Calculated properties

tetragonal ruthenium cadmium antimonide RuCd2Sb(111) surface (P4_2/mnm) by DFT (r2SCAN) => WF 4.43 eV